binary-encounter-Bethe (BEB) theory on G0W0 levels//ωB97X-D3(BJ) gives gaseous GeF4(OH2) (name: aquatetrafluorogermanium) (remark: not checked against measurements) a total electron-impact ionization cross section at 15 eV of 0.0236 Å², a total electron-impact ionization cross section at 20 eV of 1.30 Å², a total electron-impact ionization cross section at 30 eV of 4.27 Å², a total electron-impact ionization cross section at 50 eV of 7.52 Å², a total electron-impact ionization cross section at 70 eV of 8.89 Å² and a total electron-impact ionization cross section at 100 eV of 9.50 Å².